* Cs2AgGeBr5Cl (space group I4mm, no. 107): DFT-PBEsol softest optical mode frequency at q = 0 (negative if unstable) 30.48 cm^-1
* RbBaCl3 (rubidium barium chloride) (space group P4/mbm, no. 127): DFT-PBEsol softest optical mode frequency at q = 0 (negative if unstable) -47.58 cm^-1